Computed values

According to HSEsol, ordered Cd₀.₁₂₅Hg₀.₁₂₅Zn₀.₇₅Te₀.₃₇₅Se₀.₆₂₅ (space group Cm) (remark: doubtful: it includes the strain energy of another functional's geometry) has a mixing energy relative to CdHgZn₆Te₈ and CdHgZn₆Se₈ in the Cm structure of 25.15 meV atom⁻¹.